| Crystal | System | Theory | Remark | Result |
|---|---|---|---|---|
| amorphous In-Zn oxide (In:Zn = 1:1) | In atom (neighbours O at 2.08, 2.15, 2.16 and 2.19 Å; H at 1.85 Å; nearest metal Zn at 2.97 Å; 1.85 Å from the defect) at an O vacancy holding two H (charge +2; as one H on metal and a hydroxyl; the missing O was bonded to 2 In and 1 Zn; nearest metals Zn at 1.9 Å, In at 2.0 Å, In at 2.3 Å, In at 3.2 Å and In at 3.4 Å) | r²SCAN | not checked against measurements; a learned potential made the glass; without the cell's charged background, about 0.2 eV higher per unit of positive charge; with the core hole its sign may differ | initial-state In 1s binding-energy shift (relative to its element's mean in the defect-free film) 0.57 eV; initial-state In 1s binding-energy shift (relative to the same atom without the defect) 0.55 eV |
| amorphous indium gallium zinc oxide with an atomic ratio of In:Ga:Zn = 2:1:1 | In atom (neighbours O at 2.03, 2.04, 2.14, 2.24 and 2.34 Å; nearest metal Ga at 3.03 Å), quenched structure 6, no defects | r²SCAN | not checked against measurements; a learned potential made the glass | initial-state In 1s binding-energy shift (relative to its element's mean in the defect-free film) 0.00 eV |
| InGaZnO4 (amorphous, low density, 5.24 g/cm³) | In atom (bonded to 5 O; 3.75 Å from the defect) at an O vacancy holding one H (charge -1; as H on metal; the missing O was bonded to 2 Ga and 1 Zn; nearest metals Ga at 1.7 Å, Ga at 1.8 Å, Zn at 3.1 Å, Zn at 3.3 Å and In at 3.4 Å) | r²SCAN | not checked against measurements; a learned potential made the glass; metals trap two of the electrons, and in HSE06 such forms are almost never as stable as charge +1; without the cell's charged background, about 0.2 eV higher per unit of positive charge; with the core hole its sign may differ | initial-state In 1s binding-energy shift (relative to its element's mean in the defect-free film) -0.33 eV; initial-state In 1s binding-energy shift (relative to the same atom without the defect) 0.02 eV |
| amorphous oxide of In and Ga in the atomic ratio 1:5 | In atom (bonded to 6 O; 2.48 Å from the defect) at interstitial H (charge +1; as a hydroxyl; nearest metals Ga at 2.4 Å, Ga at 2.5 Å, In at 2.5 Å, Ga at 2.8 Å and Ga at 2.9 Å) | r²SCAN | not checked against measurements; a learned potential made the glass; without the cell's charged background, about 0.2 eV higher per unit of positive charge; with the core hole its sign may differ | initial-state In 1s binding-energy shift (relative to its element's mean in the defect-free film) -0.25 eV; initial-state In 1s binding-energy shift (relative to the same atom without the defect) 0.33 eV |
| amorphous indium gallium zinc oxide with an atomic ratio of In:Ga:Zn = 4:1:1 | In atom (with a share of the trapped electrons; neighbours O at 2.12, 2.16, 2.22 and 2.35 Å; nearest metal In at 2.86 Å; 1.89 Å from the defect) at an O vacancy (charge 0; the missing O was bonded to 3 In; nearest metals In at 1.5 Å, In at 1.9 Å, In at 2.9 Å, In at 3.5 Å and In at 3.7 Å) | r²SCAN | not checked against measurements; a learned potential made the glass; the structure isn't a minimum in HSE06; with the core hole its sign may differ | initial-state In 1s binding-energy shift (relative to its element's mean in the defect-free film) 0.43 eV; initial-state In 1s binding-energy shift (relative to the same atom without the defect) 0.37 eV |
| amorphous In-Ga-Zn oxide (In:Ga:Zn = 2:1:3) | In atom (bonded to 6 O; 2.72 Å from the defect) at interstitial H (charge -1; as a hydroxyl; nearest metals Zn at 2.5 Å, Zn at 2.6 Å, In at 2.7 Å, In at 2.9 Å and Zn at 2.9 Å) | r²SCAN | not checked against measurements; a learned potential made the glass; it may ionize in a larger cell; metals trap two of the electrons, and in HSE06 such forms are almost never as stable as charge +1; without the cell's charged background, about 0.2 eV higher per unit of positive charge; with the core hole its sign may differ | initial-state In 1s binding-energy shift (relative to its element's mean in the defect-free film) 0.59 eV; initial-state In 1s binding-energy shift (relative to the same atom without the defect) -0.02 eV |
| amorphous indium gallium zinc oxide with an atomic ratio of In:Ga:Zn = 4:2:3 | In atom (bonded to 6 O; to 5 O without the defect; 3.41 Å from the defect) at an O vacancy (charge 0; the missing O was bonded to 1 In, 1 Ga and 1 Zn; nearest metals Ga at 1.5 Å, Zn at 1.6 Å, In at 2.1 Å, In at 3.2 Å and In at 3.4 Å) | r²SCAN | not checked against measurements; a learned potential made the glass; with the core hole its sign may differ | initial-state In 1s binding-energy shift (relative to its element's mean in the defect-free film) 0.08 eV; initial-state In 1s binding-energy shift (relative to the same atom without the defect) 0.09 eV |
| amorphous indium gallium zinc oxide with an atomic ratio of In:Ga:Zn = 1:3:6 | In atom (bonded to 5 O; 3.93 Å from the defect) at an O vacancy (charge 0; the missing O was bonded to 1 Ga and 2 Zn; nearest metals Zn at 1.6 Å, Ga at 1.6 Å, Zn at 2.2 Å, Zn at 2.6 Å and Ga at 3.3 Å) | r²SCAN | not checked against measurements; a learned potential made the glass; with the core hole its sign may differ | initial-state In 1s binding-energy shift (relative to its element's mean in the defect-free film) -0.07 eV; initial-state In 1s binding-energy shift (relative to the same atom without the defect) -0.02 eV |
| amorphous oxide of In and Zn in the atomic ratio 1:2 | In atom (bonded to 5 O; 2.23 Å from the defect) at an O vacancy (charge +2; the missing O was bonded to 2 In and 2 Zn; nearest metals In at 2.2 Å, Zn at 2.3 Å, Zn at 2.4 Å, In at 2.6 Å and Zn at 3.4 Å) | r²SCAN | not checked against measurements; a learned potential made the glass; includes a lasting rearrangement of the glass; without the cell's charged background, about 0.2 eV higher per unit of positive charge; with the core hole its sign may differ | initial-state In 1s binding-energy shift (relative to its element's mean in the defect-free film) 0.35 eV; initial-state In 1s binding-energy shift (relative to the same atom without the defect) 0.54 eV |
| amorphous In-Ga-Zn oxide (In:Ga:Zn = 2:1:2) | In atom (bonded to 5 O; 3.82 Å from the defect) (the higher in shift of 2 such) at interstitial H (charge -1; as H on metal; nearest metals Zn at 1.7 Å, Zn at 1.7 Å, In at 2.7 Å, In at 3.2 Å and Zn at 3.4 Å) | r²SCAN | not checked against measurements; a learned potential made the glass; usually not the lowest form at this charge; without the cell's charged background, about 0.2 eV higher per unit of positive charge; with the core hole its sign may differ | initial-state In 1s binding-energy shift (relative to its element's mean in the defect-free film) 0.12 eV; initial-state In 1s binding-energy shift (relative to the same atom without the defect) -0.13 eV |
| amorphous In-Ga oxide (In:Ga = 2:1) | In atom (bonded to 6 O; to 5 O without the defect; 3.30 Å from the defect) at interstitial H (charge -1; as H on metal; nearest metals In at 1.9 Å, In at 1.9 Å, In at 2.8 Å, In at 3.0 Å and In at 3.3 Å) | r²SCAN | not checked against measurements; a learned potential made the glass; usually not the lowest form at this charge; includes a lasting rearrangement of the glass; without the cell's charged background, about 0.2 eV higher per unit of positive charge; with the core hole its sign may differ | initial-state In 1s binding-energy shift (relative to its element's mean in the defect-free film) -0.36 eV; initial-state In 1s binding-energy shift (relative to the same atom without the defect) -0.42 eV |
| amorphous oxide of In and Ga in the atomic ratio 1:1 | In atom (bonded to 6 O; 2.91 Å from the defect) at an O vacancy holding two H (charge +2; as one H on metal and a hydroxyl; the missing O was bonded to 1 In and 2 Ga; nearest metals Ga at 1.8 Å, Ga at 1.9 Å, In at 2.4 Å, Ga at 3.4 Å and In at 3.8 Å) | r²SCAN | not checked against measurements; a learned potential made the glass; without the cell's charged background, about 0.2 eV higher per unit of positive charge; with the core hole its sign may differ | initial-state In 1s binding-energy shift (relative to its element's mean in the defect-free film) 0.17 eV; initial-state In 1s binding-energy shift (relative to the same atom without the defect) 0.13 eV |
| amorphous indium gallium zinc oxide with an atomic ratio of In:Ga:Zn = 10:1:1 | In atom (bonded to 5 O; 3.61 Å from the defect) at an O vacancy (charge 0; the missing O was bonded to 2 In and 1 Ga; nearest metals In at 1.7 Å, In at 1.8 Å, Ga at 2.2 Å, In at 3.6 Å and Zn at 3.8 Å) | r²SCAN | not checked against measurements; a learned potential made the glass; it may ionize in a larger cell; with the core hole its sign may differ | initial-state In 1s binding-energy shift (relative to its element's mean in the defect-free film) -0.06 eV; initial-state In 1s binding-energy shift (relative to the same atom without the defect) -0.02 eV |
| amorphous form of In2O3 | In atom (with a share of the trapped electrons; neighbours O at 2.01, 2.15 and 2.17 Å; nearest metal In at 2.73 Å; 5.79 Å from the defect) at interstitial H (charge -1; as a hydroxyl; nearest metals In at 2.6 Å, In at 2.7 Å, In at 2.8 Å, In at 2.9 Å and In at 3.0 Å) | r²SCAN | not checked against measurements; a learned potential made the glass; metals trap two of the electrons, and in HSE06 such forms are almost never as stable as charge +1; includes a lasting rearrangement of the glass; without the cell's charged background, about 0.2 eV higher per unit of positive charge; with the core hole its sign may differ | initial-state In 1s binding-energy shift (relative to its element's mean in the defect-free film) 0.58 eV; initial-state In 1s binding-energy shift (relative to the same atom without the defect) 0.01 eV |
| amorphous In-Zn oxide (In:Zn = 5:1) | In atom (bonded to 6 O; 2.61 Å from the defect) at interstitial H (charge +1; as a hydroxyl; nearest metals In at 2.4 Å, Zn at 2.5 Å, In at 2.6 Å, Zn at 2.9 Å and In at 3.2 Å) | r²SCAN | not checked against measurements; a learned potential made the glass; without the cell's charged background, about 0.2 eV higher per unit of positive charge; with the core hole its sign may differ | initial-state In 1s binding-energy shift (relative to its element's mean in the defect-free film) 0.21 eV; initial-state In 1s binding-energy shift (relative to the same atom without the defect) 0.11 eV |
| amorphous indium gallium zinc oxide with an atomic ratio of In:Ga:Zn = 1:2:1 | In atom (bonded to 5 O; 3.70 Å from the defect) at an O vacancy holding one H (charge +1; as H on metal; the missing O was bonded to 1 In, 2 Ga and 1 Zn; nearest metals Ga at 1.8 Å, Ga at 2.1 Å, In at 2.2 Å, Zn at 2.4 Å and Zn at 3.6 Å) | r²SCAN | not checked against measurements; a learned potential made the glass; without the cell's charged background, about 0.2 eV higher per unit of positive charge; with the core hole its sign may differ | initial-state In 1s binding-energy shift (relative to its element's mean in the defect-free film) 0.04 eV; initial-state In 1s binding-energy shift (relative to the same atom without the defect) 0.00 eV |